Computed values

| Formula | Symmetry | Case | Method | Remark | Energy of substitution [eV] |
|---|---|---|---|---|---|
| potassium hexafluoroniobate (KNbF6) | P42/mcm, #132 | Mo-for-Nb substitution, 1 out of 4 | GGA-PBE | - | 4.03 |
| InGaTe2 | R-3m | Cd substituting for In, 1 in 7 | GGA-PBEsol | - | -0.03 |
| Ru2ThGe2 | I4/mmm, #139 | Bi-for-Ge substitution, 1 out of 10 | r²SCAN | - | 1.94 |
| SnSiGe2 | Pm, #6 | Co-for-Si substitution (site 1 of 3), 1 out of 6 | r²SCAN+rVV10 | doubtful: it includes the strain energy of another functional's geometry | 1.55 |
| WZrS3Se | P3m1, #156 | Re-for-W substitution, 1 out of 4 | MACE-MPA-0 (machine-learned potential) | doubtful: it includes the strain energy of another functional's geometry | 1.04 |
| FeCoNi | I4mm | Pt substituting for Co, 1 in 9 | r²SCAN | doubtful: it includes the strain energy of another functional's geometry | -0.32 |
| Pd4Pt2Si3 | Amm2, #38 | Zn-for-Pd substitution (site 1 of 3), 1 out of 16 | LAK | doubtful: it includes the strain energy of another functional's geometry | 0.86 |
| WNbSe4 | P-6m2, #187 | Ga-for-W substitution, 1 out of 4 | DFT-LDA | doubtful: it includes the strain energy of another functional's geometry | 3.16 |
| Cu2InGaO4 | P-3m1 | Sn substituting for Ga, 1 in 4 | PET-MAD-S 1.6 (machine-learned potential) | - | 1.61 |
| wurtzite aluminum nitride | - | S-for-N substitution, 1 out of 18 | PBE+D3 | doubtful: it includes the strain energy of another functional's geometry | 4.15 |
| Ir3RuO8 | Cmmm, #65 | Ta-for-Ir substitution (site 1 of 2), 1 out of 6 | r²SCAN | doubtful | -6.46 |
| Al2NP | P3m1 | Pb substituting for Al (3-fold site), 1 in 18 | PET-MAD-S 1.6+D3(BJ) (machine-learned potential) | - | 2.31 |